Q: What does RPBE give for SnTiSe4 in I-4?
A: The calculated E_g^dir is 0.937 eV.

Q: What does DFT-PBEsol give for Rb2TaNbO6 in Pm, No. 6 (on the lattice of K2TaNbO6)?
A: The calculated E_g^dir is 2.149 eV.

Task: estimate the PBE0@PBE result for In2AlP2As in Imm2, No. 44 (on the lattice of In2GaP2As).
Answer: calculated E_g^dir 2.427 eV

Q: What does DFT (LDA) give for a 2D slab of WMoSe4 (+0.8% uniaxial strain along a shortest lattice vector)?
A: The calculated E_g^dir is 1.533 eV.

Q: What does DFT-PBEsol give for Sc4Y2O9 in R3?
A: The calculated E_g^dir is 3.785 eV.

Q: What does LAK give for wurtzite AlN in P6_3mc, No. 186 (+0.75% biaxial strain in the (0001) plane)?
A: The calculated E_g^dir is 5.191 eV.
Measurements on unstrained AlN (wurtzite, P63mc) find a band gap of 6.2 eV (298 K).

Task: estimate the PBE0@PBE result for CaO2 in I4/mmm, No. 139.
Answer: calculated E_g^dir 6.101 eV

Task: estimate the DFT (r2SCAN) result for BaCaTi2O6 in P4/mmm, No. 123.
Answer: calculated E_g^dir 2.458 eV